DFT results

amorphous indium gallium zinc oxide with an atomic ratio of In:Ga:Zn = 5:1:3, In atom (neighbours O at 2.02, 2.09, 2.24 and 2.28 Å; nearest metal Zn at 3.17 Å; 1.91 Å from the defect) at an O vacancy with one H 2.3 Å away (charge 0; as H on metal; the missing O was bonded to 3 In and 1 Zn; the metals nearest to the vacant site are In at 1.9 Å, In at 2.0 Å, In at 2.7 Å, Zn at 2.7 Å and In at 3.4 Å) by DFT (r2SCAN) (remark: not checked against measurements; a learned potential made the glass; the structure isn't a minimum in HSE06; this method's Ga and In couplings were 30 to 70% too small in two measured radicals; the isotropic part lacks core polarization; this form is never the stable one in HSE06) → isotropic ¹¹⁵In hyperfine coupling 1242 MHz, principal ¹¹⁵In hyperfine value (smallest in size) 1180 MHz, principal ¹¹⁵In hyperfine value (middle in size) 1188 MHz, principal ¹¹⁵In hyperfine value (largest in size) 1359 MHz
O interstitial near the a-Al₂O₃/β-Ga₂O₃(2̄01) interface, 4.2 Å into the β-Ga2O3 from interface 1, bonded to 2 O at charge +2, bonded to 3 Ga at charge -2 by TASK (remark: one site in one model; one charge is only metastable; its depth differs with its charge; the same calculation in HSE06 missed its lab check) → transition level above valence band of β-Ga2O3 (+2/+1) -0.44 eV